According to GGA-PBEsol, a strontium-for-barium substitution in As2AuBaPt [Cmme, orthorhombic] (1/6 substitution) has a DOS within ~0.4 eV of EF of 0.287 states/eV per atom.
At the r²SCAN+rVV10 level, AgCu2Zn3 [P4/mmm] shows a DOS within ~0.4 eV of EF of 0.217 states/eV per atom.